Computed values

According to GGA-PBE, CuSe₂ in Pa3̄, #205 has a near-Fermi-level density of states (DOS, window half-width ≈ 0.4 eV) of 0.572 states/eV per atom.
According to PBE+D3(BJ), Bi₆Se₅Te in P3m1, #156 has a unit-cell edge length a of 4.248 Å and a lattice parameter c of 22.87 Å.
At the PET-OMat-S (machine-learned potential) level, the ordered Hf₀.₅Zr₀.₅C (101̄0) surface in R3̄m, #166 (5.7 Å film) shows a specific surface energy of 3.4 J m-2.
According to GGA-PBEsol, TiMoPt2Ni2 in Cm has an E_f of -0.5 eV per atom.
According to GGA-PBEsol, the L10 PdPt (110) surface (5.8 Å film) has a workfunction of 5.5 eV.
According to PET-OMAD-S (machine-learned potential), AlAsIn₂P₂ in P3m1, #156 has an E_f of -0.3 eV per atom.
According to GGA-PBEsol, the (100) surface of Ga4AlN5 in I-4 (10.6 Å film) has a specific surface energy of 3.5 J m-2.
According to HSE06@PBE, a (10-10) film of GaAs (about 10 Å thick, with N for the outermost As) has a computed bandgap of 0.6 eV.
At the GGA-PBEsol level, the ordered Sc₀.₅Al₀.₅N (112̄0) surface in P3m1, #156 (10.0 Å film) shows a specific surface energy of 1.5 J m-2.
According to DFT-LDA, a thin (110)-oriented layer of AlNi (about 14 Å thick, with Fe for the outermost Al) has a net magnetization of 0.5 μ_B/atom.
At the GGA-PBE level, Ge₃SeSn₂Te₄ in Cm, #8 shows an atomic volume of 30 Å³ per atom.
At the r²SCAN level, AsNb₃P₃Ta in Cm, #8 (remark: doubtful) shows a near-Fermi-level density of states (DOS, window half-width ≈ 0.2 eV) of 0.125 states/eV per atom.